First-principles data

Within MACE-MPA-0 (machine-learned potential), HfVSe₄ [Pc, No. 7] (remark: without LO-TO splitting) is found to have a highest zone-center phonon frequency of 202 cm⁻¹. Within PBE+D3(BJ), AlB₃N₂P₂ [Pmm2, No. 25] is found to have a lattice constant a of 3.050 Å, a lattice constant b of 6.224 Å, a lattice constant c of 5.336 Å, a density of 2.449 g/cm³ and a mean distance to the nearest neighbour of 1.605 Å. Within GGA-PBEsol, ordered Mg₀.₇₅Zn₀.₂₅O [P4/mmm, No. 123] (at a pressure of 20 GPa) (remark: without LO-TO splitting) is found to have a highest zone-center phonon frequency of 662 cm⁻¹. GeSb₂Te₄ [R3m, No. 160] (under biaxial strain of +3% in the (0001) plane) was studied in rev-vdW-DF2, where its strain normal to the (0001) plane equals -3.112 %.